{"compound": "Ru2ZrHf", "space_group": "#225", "method": "DFT-r2SCAN", "bulk modulus K [GPa]": 201}
{"compound": "defect chalcopyrite mercury thiogallate", "space_group": "#82", "method": "DFT-r2SCAN", "ρ [g/cm³]": 4.86, "decomposition energy ΔEd (compound minus competing phases) [meV atom⁻¹]": -27, "atomisation energy per atom [eV per atom]": 3.22, "experimental value": "density = 5 g/cm³ (defect chalcopyrite)"}
{"compound": "Bi3PrSe6", "space_group": "#11", "system": "(30-1) slab", "method": "r2SCAN+rVV10", "remark": "may be polar", "surface energy [J m-2]": 0.42}
{"compound": "Ni6TaHf", "space_group": "#187", "method": "DFT-r2SCAN", "E_form [eV per atom]": -0.41}
{"compound": "β-Si3N4", "space_group": "P63/m", "method": "DFT-HSE06", "κph at 300 K along the most thermally conductive direction, from the BTE at the HSE06 level [W/mK]": 325.01}
{"compound": "MnRbTe2", "space_group": "#119", "method": "DFT-r2SCAN", "ρ [g/cm³]": 4.62, "decomposition energy ΔEd (compound minus competing phases) [meV atom⁻¹]": 140, "atomisation energy per atom [eV per atom]": 2.88, "Fermi-level density of states [per eV per atom]": 0.38}
{"compound": "La3Cr2N6", "space_group": "I4/mmm", "method": "DFT-r2SCAN", "E_form [eV per atom]": -1.19}
{"compound": "Nb4N5", "space_group": "#87", "method": "r2SCAN+DMFT at 600 K", "sensitivity of the electrical resistivity to a factor-of-ten decrease in the assumed scattering rate [%]": 87}